First-principles data

TaWMoAsP₂ (space group Cm, no. 8)
functional: RPBE
remark: doubtful: it includes the strain energy of another functional's geometry
mixing energy relative to TaWMoP₃ and TaWMoAs₃ in the Amm2 structure: 19.37 meV/atom